DFT results

Ir3ZnGa2 [P4/mmm]; HSE06; volume: 13.7 A^3/atom
PdV [#123]; LDA; bulk elastic modulus: 241 GPa